{"compound": "Si0.5Ge0.5(100)-(2×1), with one H on each dimer atom", "system": "etch step H2O2(g) → H2O (near the surface, with no covalent bond to it) + O (on its neighbour Si and the site's own Ge), with the surface's Si-Ge (the named bond) parted (the first reaction of H2O2 near the Ge-Si dimer bond of (*Ge)2(*SiH)GeH), 1.22 nm² cell", "method": "rev-vdW-DF2//r²SCAN+rVV10", "remark": "r2SCAN+rVV10 missed its lab check on barriers; another bond may react more easily; one random arrangement of the alloy", "activation energy from the adsorbed state [eV]": 0.54, "relative energy of the transition state, with the separated reactants as zero [eV]": 0.32, "reverse barrier [eV]": 4.82, "highest overall barrier between any state and a later state on the energy profile [eV]": 0.54}
{"compound": "hydrogenated amorphous silicon carbon nitride (SiCN:H) with 21 at.% H (model composition Si46N32C26H28)", "system": "reaction Si-H + NH3 → Si-NH2 + H2 of one molecule with one Si-H bond, at one 1.49 Å bond picked for a low transition state, with the attacked Si bonded to 1 H and 3 C, and the leaving H to 1 Si, in the product", "method": "r²SCAN+rVV10", "remark": "the glass is a bond-switching model", "separation between the Si under attack and the incoming molecule's N [Å]": 1.71}
{"compound": "heavily doped SiGe (F-43m) with 3.12% substitution of Si by P ([P] = 7.3×10²⁰ cm⁻³)", "system": "non-SOC calculation, ordered alloy host at its undoped r2SCAN lattice constants, periodic neutral impurity array", "method": "r2SCAN meta-GGA", "remark": "the same calculation in HSE06 missed its lab check", "optical effective mass for the same electron doping modeled by a rigid Fermi-level shift in the undoped host [mₑ]": 0.370, "unscreened Drude plasma frequency of the pure host with equivalent rigid-band electron doping [eV]": 1.65}
{"compound": "Ga1 In1 O4 Zn1", "space_group": "R3m", "system": "Gd_{Zn} center", "method": "DD-RSH-CAM", "shortest Gd–O bond length, q = +1 [Å]": 2.15, "displacement of Gd from the lattice site in charge state +1 [Å]": 0.03}